Calculated properties

monoclinic CaGe2O5, uniaxial strain ∥ [010]: -3% by r2SCAN (remark: without LO-TO splitting) => top zone-centre optical mode 889 cm⁻¹
Sc2LiCuO4 (space group R-3m), 2/2 SL by SevenNet-0 (machine-learned potential) => volume per atom 12.9 Å3/atom
LuHf3Pd4 (space group Cm) by r2SCAN+SOC => mean density of states in a window of roughly ±0.4 eV centred on EF 0.619 states/eV per atom
Cs2H2SSe (space group Pm) by PBEsol => formation energy per atom -0.77 eV per atom